| Crystal | Case | Method | Remark | ⁷¹Ga quadrupole coupling constant (C_Q) [MHz] | Asymmetry parameter of the nuclear quadrupole interaction |
|---|---|---|---|---|---|
| low-density a-InGaZnO4 model with ρ = 5.24 g·cm⁻³ | Ga atom (bonded to 4 O; 2.79 Å from the defect) at an O vacancy (charge +2; the missing O was bonded to 1 In, 1 Ga and 1 Zn; nearest metals In at 2.2 Å, Zn at 2.7 Å, Ga at 2.8 Å, Zn at 3.0 Å and Zn at 3.2 Å) | DFT-r2SCAN | such values missed their lab check; a learned potential made the glass | 29.3 | 0.54 |